Computed values

| Formula | Symmetry | Case | Method | Remark | Result | experiment |
|---|---|---|---|---|---|---|
| Rb2MnHgCl6 | R-3, no. 148 | - | GGA-PBEsol | not the ground state; without LO-TO splitting | highest Γ-point phonon frequency 262 cm^-1 | - |
| RhNiCu2 | R-3m, no. 166 | V_Ni⁰ center, 36 atoms per supercell | GGA-PBEsol | - | N(E) within ~0.4 eV of EF 1.181 states/eV per atom; spin polarisation of the electronic states near the Fermi level -17.06 %; M_tot per cell 3.503 μB; largest local magnetic moment (spin contribution) 0.381 μB | - |
| Pt3SSe2Te3 | Cm, no. 8 | - | HSE | - | N(E) within ~0.2 eV of EF 0.186 states/eV per atom | - |
| Fe2Ni7 | P-31m, no. 162 | V_Fe⁰ center, Ni-rich environment, 27 atoms per supercell | r²SCAN | - | formation energy E_f 1.27 eV | - |
| MgMnAu2 | P4/mmm, no. 123 | Zn_Mg center, 1/8 substitution | SevenNet-l3i5 (machine-learned potential) | - | ΔE_sub 0.49 eV | - |
| SrMgSe2 | R-3m | Rb substituting for Sr, 1 in 7 | HSE | - | computed largest eigenvalue gap in the neighborhood of the Fermi level 3.130 eV; computed HOMO-LUMO gap 0.000 eV | - |
| WPt14Pd | P4/mmm, no. 123 | Ag_Pt center (site 1 of 5), 1/28 substitution | HSE | - | N(E) within ~0.4 eV of EF 0.837 states/eV per atom | - |
| MgRh2In | Fm-3m, no. 225 | - | LDA | - | N(E) within ~0.2 eV of EF 0.347 states/eV per atom; mean magnitude of the group velocity on the Fermi surface 6.676 10⁵ m/s | - |
| In2S2Se | C2/c | - | PET-OMAD-S (machine-learned potential) | - | frequency of the lowest Γ-point optical mode (negative values denote imaginary frequencies) 53.77 cm^-1 | - |
| Fe4Ni5 | I4/mmm, no. 139 | - | EAM (force field) | without LO-TO splitting | highest Γ-point phonon frequency 405 cm^-1 | - |
| Ga2AlNP2 | I-4m2 | - | r²SCAN | - | mh* (harmonic average over directions) 0.302 m_0 | - |
| LaIr2Ge | I41/amd, no. 141 | V_Ir⁰ center (site 2 of 3), 32 atoms per supercell | r²SCAN | - | avg. 1NN radial relaxation around the defect (+ outward, − inward) -0.095 angstrom; largest host-atom relaxation distance 0.101 angstrom | - |
| CaInB2O6 | R-3, no. 148 | Si_B center, 1/8 substitution | r2SCAN-L | - | N(E) within ~0.4 eV of EF 0.467 states/eV per atom | - |
| TiRhCu2 | I4/mmm | (100) surface, 5.3 Å film | r²SCAN | - | mean nearest-neighbor separation 2.483 angstrom; z_max − z_min of the slab's atomic positions 3.536 angstrom; minimum interatomic distance 2.454 angstrom | - |
| MgTi3Co4 | R-3m | neutral Mg-on-Co antisite (next to 6 Co, 3 Mg and 5 Ti), 32-atom cell | r²SCAN | - | N(E) within ~0.4 eV of EF 0.413 states/eV per atom; spin polarisation of the electronic states near the Fermi level 56.65 %; M_tot per cell 7.193 μB; largest local magnetic moment (spin contribution) 1.101 μB | - |
| Ti2NbCu12 | I4/m | - | PET-OMat-S (machine-learned potential) | - | Debye temperature from elastic constants 311.4 K | - |
| CoNiB2 | C2/m, no. 12 | - | r²SCAN | - | cell length a 7.207 angstrom; b 2.891 angstrom; unit cell dimension c 5.953 angstrom; calculated density 7.456 g/cc; mean nearest-neighbor separation 1.928 angstrom; conventional unit-cell parameter β 90.08 ° | - |
| ordered Sc2CS0.5Se0.5(11-20) | P-6m2, no. 187 | 3.4 Å thin film | r²SCAN | - | ionization potential (IP) 4.48 eV | - |
| La5SnTe4 | I4/m, no. 87 | Lu_La center (next to 1 Sn and 5 Te), 1/15 substitution | rev-vdW-DF2 | doubtful: it includes the strain energy of another functional's geometry | ΔE_sub 0.96 eV | - |
| ZrTaIr2 | P4/mmm, no. 123 | Au_Ir center, 1/16 substitution | r²SCAN | - | cell length a 2.984 angstrom; unit cell dimension c 7.577 angstrom; average distance from the dopant site to its 12 nearest neighbors 2.916 angstrom; relative change in volume per atom 0.357 % | - |
| CsK2AsO4(100) | I-42m, no. 121 | 15.9 Å thin film | GGA-PBEsol | - | surface formation energy 0.33 J m⁻² | - |
| TaNb2Co9 | R-3m, no. 166 | - | r²SCAN | - | ΔEf -0.03 eV/atom | - |
| SrMg2InGe(100) | I4mm, no. 107 | 9.1 Å thin film | r2SCAN+SOC | - | E_vac − EF 3.39 eV | - |
| Cd8O2SeS5 | Pm, no. 6 | - | BEEF-vdW | - | computed Eg 0.68 eV | - |
| inverse spinel NiFe2O4 | Imma | - | GGA-PBEsol | doubtful | N(E) within ~0.4 eV of EF 0.556 states/eV per atom; spin polarisation of the electronic states near the Fermi level -80.47 %; largest local magnetic moment (spin contribution) 3.221 μB | NiFe2O4 (Fd-3m): ordered moment = 4.73 μB (for Fe, octahedral site, neutron diffraction) |
| Hf2ZrSiC4 | P3m1, no. 156 | - | HSE12s | - | computed Eg 1.77 eV | - |
| Mg6In2Ga | P-62m | (10-10) surface, 13.9 Å film | HSEsol+SOC | doubtful: it includes the strain energy of another functional's geometry | surface formation energy 0.75 J m⁻² | - |
| SnGaF5 | C2/c, no. 15 | - | HSE | - | computed largest eigenvalue gap in the neighborhood of the Fermi level 5.008 eV; computed HOMO-LUMO gap 5.008 eV | - |
| Ta2Nb2Mn | I4/mmm, no. 139 | V_Nb⁰ center, 25 atoms per supercell | HSE | - | N(E) within ~0.4 eV of EF 0.674 states/eV per atom | - |
| ZrO2 | C2/m | - | HISS+SOC | - | computed Eg 6.60 eV | ZrO2 (phase not stated): band gap = 5.8 eV (indirect) |
| TaNi4P2(001) | P42/mnm, no. 136 | 8.7 Å thin film | HSE | doubtful: it includes the strain energy of another functional's geometry | surface formation energy 2.18 J m⁻² | - |
| Sr5Mg | R32, no. 155 | La_Sr center (next to 3 Mg and 9 Sr), 1/20 substitution | r²SCAN | - | cell length a 7.088 angstrom; unit cell dimension c 20.16 angstrom; average distance from the dopant site to its 12 nearest neighbors 3.986 angstrom; relative change in volume per atom -1.950 % | - |